## thermal ALD growth of Ir on Ir(111) from alternating pulses of [Ir(Me-amd)(CO)2] and H2O2, doses: 10 Pa for 2 s then 100 Pa for 10 s, with 5 s purges, Me-amd: N,N'-dimethylacetamidinate
a mean-field microkinetic model on rev-vdW-DF2 (worse than guessing on published processes) results
remark: this model missed its lab check; the model has no sink for the precursor's carbon, so any that stays limits growth; no growth of Ir, with solid C favoured; that may be false, as this functional puts deposition too far uphill; not yet steady
net Ir growth per cycle at 100 °C: 0.10 atoms/nm²